DFT results

tetragonal SnO, under biaxial strain of +1.5% in the (001) plane, other dimensions fixed by DFT (LDA) => calculated band gap 0.3 eV; vs observed: unstrained SnO (P4/nmm): band gap 0.7 eV (indirect, approximate)
NiFe$_7$ in C2/m, #12, under uniaxial strain of +0.8% in the [100] direction by EAM (force field) => volume 12 A^3/atom
CuPdCo in P-3m1, #164 by EAM (force field) => volume 13 A^3/atom
MgKP in P4/nmm, #129, under biaxial strain of -4.5% in the (110) plane by DFT-PBE => lowest optical phonon frequency at Γ (imaginary shown as negative) 98.44 cm⁻¹, ε$_∞$ (isotropic average) 5.986, zero-frequency electronic refractive index (directional average) 2.447